Simulation summary

compound	space group	case	method	remark	result
Ga1 Mn1	P4/mmm	on the lattice of TiGa	DFT (PBE)	without LO-TO splitting	highest optical phonon frequency at Γ 201 cm^-1
PbHgTe2	R3m	+3.6% biaxial strain in the (0001) plane, other dimensions held	r2SCAN+D3(BJ)	-	average nearest-neighbour interatomic distance 2.939 angstrom; shortest bond length from Hg to its first coordination sphere 2.791 angstrom; longest Hg–X distance (X = first-shell neighbor) 3.162 angstrom
Co6 Ga2 Ge1 Mn3	P-3m1	-	DFT (PBE)	doubtful	mean density of states in a window of roughly ±0.4 eV centred on E_F 0.533 states/eV per atom; spin polarization ratio near the Fermi energy 62.41 %
ordered Mg0.125Cd0.5Zn0.375O	Pm	+2.4% uniaxial strain along [001]	DFT-LDA	-	m_e* 0.09 m0